First-principles data

* HfMoNb (P3m1): PBEsol DOS near E_F (about ±0.2 eV) 1.035 states/eV per atom, mean magnitude of the group velocity on the Fermi surface 3.882 10⁵ m/s, Hill-averaged shear modulus G_H 42.14 GPa, E_Hill 117.0 GPa, relative energy vs. the P4/nmm polymorph 35.06 meV/atom, Poisson's ratio from the Hill-averaged bulk and shear moduli 0.388
* VSnO2 (R-3m): r2SCAN+SOC DOS near E_F (about ±0.2 eV) 0.413 states/eV per atom, maximum spin magnetic moment on a single atom 1.798 Bohr magnetons, largest magnitude of the atomic orbital moment μ_L 0.033 Bohr magnetons